Calculated properties

1. Hf9TaNb2O3 (space group P-3m1): SevenNet-l3i5 (machine-learned potential) formation energy -0.82 eV atom⁻¹
2. LaRhNiP2 (space group P4/nmm): PBEsol formation energy -1.17 eV atom⁻¹
3. CrB2 (space group R-3m): HSE06 (remark: doubtful: it includes the strain energy of another functional's geometry) formation energy -0.08 eV atom⁻¹; vs experiment: CrB2 (C32, hexagonal, P6/mmm): formation enthalpy -31 kcal/mol
4. Mg2Au2Ag3 (space group C2/m): r2SCAN formation energy -0.30 eV atom⁻¹
5. Ta5Se2 (space group I4/mmm): PET-OMat-S (machine-learned potential) (remark: doubtful: it includes the strain energy of another functional's geometry) formation energy -0.37 eV atom⁻¹
6. Ca2ZnNAs (space group P4/mmm): LDA (remark: doubtful: it includes the strain energy of another functional's geometry) formation energy -0.98 eV atom⁻¹
7. Zr8Cr3Pt (space group C222): PBEsol formation energy -0.06 eV atom⁻¹
8. KNa2YCl6 (space group R-3): PBEsol formation energy -2.08 eV atom⁻¹
9. high-temperature BaGeO3: PBEsol formation energy -2.39 eV atom⁻¹
10. Sc4Rh2AuCu (space group R-3m): PBEsol formation energy -0.74 eV atom⁻¹
11. Sc2CoAl4Ge2 (space group I4/mmm): PET-OMat-S (machine-learned potential) formation energy -0.60 eV atom⁻¹
12. La6CoRhC8 (space group P-1): r2SCAN formation energy -0.43 eV atom⁻¹
13. CsMgTlTe2 (space group C2/m): AM05 formation energy -0.82 eV atom⁻¹
14. MgRh3B (space group Pm-3m): mBEEF formation energy -0.47 eV atom⁻¹
15. Pt2NiCu2Al7 (space group Cm): HSE06 formation energy -0.50 eV atom⁻¹
16. ordered Ga0.5Al0.5Sb (space group Pmn2_1): r2SCAN formation energy -0.24 eV atom⁻¹
17. Ti5In2Sn (space group I4/mmm): PBEsol formation energy -0.29 eV atom⁻¹
18. SrBiO3 (space group R-3): r2SCAN formation energy -2.01 eV atom⁻¹
19. ScHfZnIn (space group P4mm): MACE-MPA-0 (machine-learned potential) formation energy -0.28 eV atom⁻¹
20. BaSc2Ni9 (space group R-3m): r2SCAN (remark: doubtful) formation energy -0.18 eV atom⁻¹
21. LaYSc2Zn2In2 (space group P-4m2): LDA (remark: doubtful: it includes the strain energy of another functional's geometry) formation energy -0.36 eV atom⁻¹
22. IrNiCu4Ag (space group Cm): r2SCAN formation energy 0.17 eV atom⁻¹
23. RbKCl2F12 (space group R-3): HSE06 formation energy -1.08 eV atom⁻¹
24. BaSrSn3O8 (space group Cm): LAK formation energy -2.42 eV atom⁻¹
25. ordered Cd0.2Hg0.8S0.5Se0.5 (space group Cm): HSE06 formation energy -0.37 eV atom⁻¹
26. Zr3Pt2Se10 (space group C2/m): rev-vdW-DF2 formation energy -0.94 eV atom⁻¹
27. ordered Cd0.8Zn0.2S (space group R3m): r2SCAN formation energy -0.84 eV atom⁻¹
28. TaRuCuPt3 (space group R3m): PBEsol formation energy -0.09 eV atom⁻¹
29. BaAgCuSe2 (space group Cmme): PBEsol formation energy -0.84 eV atom⁻¹
30. CaYSe2F (space group P4/nmm): r²SCAN+D3(BJ)-ATM formation energy -2.78 eV atom⁻¹
31. ordered K2Na0.5Li0.5BP2 (space group Cm): MACE-MPA-0 (machine-learned potential) formation energy -0.43 eV atom⁻¹
32. Pt2Pd2Sn (space group C2/m): LDA (remark: doubtful: it includes the strain energy of another functional's geometry) formation energy -0.33 eV atom⁻¹